First-principles data

DFT (PBEsol) predicts that MnNi₃Al₄ (P4/mmm) has a N(E) within ~0.4 eV of EF of 0.472 states/eV per atom, a spin polarization near the Fermi level of -13.94 %, a Hill shear modulus of 84.17 GPa, a VRH Young's modulus of 215.7 GPa, an elastic stiffness c11 of 250.6 GPa and an elastic stiffness c12 of 119.1 GPa.
r²SCAN+rVV10 predicts that MoReSe4 (C2/m) has a N(E) within ~0.4 eV of EF of 0.394 states/eV per atom.